Computed values

Formula, Space group, System, Theory, Result
baddeleyite (zirconia), -, "vacancy–chlorine complex (v_O–Cl_O), charge -2, spin 1/2, on the O site with 4 Zr at a mean 2.21 Å and the O site with 3 Zr at a mean 2.09 Å, about C1 symmetry", r²SCAN on HSE06 geometries, net spin on all the Cl atoms 0.01 electrons; net spin on all the O atoms 0.26 electrons; net spin on all the Zr atoms 0.73 electrons
diamond cubic Si, Fd-3m, "Cl on Si's site, charge +2, spin 1/2, about C2v symmetry", HSE06 hybrid DFT, net spin on all the Cl atoms 0.05 electrons; net spin on all the Si atoms 0.94 electrons